DFT results

K2NiBr6 [P4/mnc] was studied in r2SCAN+rVV10, where its formation enthalpy equals -1.09 eV atom⁻¹.
Li3AlS3 [Cmc21] was studied in r2SCAN+rVV10, where its formation enthalpy equals -1.44 eV atom⁻¹.
Within HSE06, Cu3O4 [P21/c] is found to have a formation enthalpy of -0.40 eV atom⁻¹.
Within PBE, CsCuHfTe3 [Cmcm] is found to have a formation enthalpy of -0.77 eV atom⁻¹.
Within r2SCAN+rVV10, VMoBr6 [P-6] is found to have a formation enthalpy of -0.92 eV atom⁻¹.
AlPNCl5 [P-1] was studied in r2SCAN+D4, where its formation enthalpy equals -1.25 eV atom⁻¹.
Within r2SCAN, HgBrF [Pnma] is found to have a formation enthalpy of -1.08 eV atom⁻¹.
Within r2SCAN, Ni2TeO6 [P312] is found to have a formation enthalpy of -0.96 eV atom⁻¹.
Within r2SCAN, BaAgF6 [C2/m] is found to have a formation enthalpy of -2.25 eV atom⁻¹.
Na2LiPO4 [Pna21] was studied in r2SCAN, where its formation enthalpy equals -2.44 eV atom⁻¹.
Within r2SCAN, Si7P3H13 [R3m] is found to have a formation enthalpy of -0.03 eV atom⁻¹.
Within PBE, CsTl4I5 [Cmcm] is found to have a formation enthalpy of -0.83 eV atom⁻¹.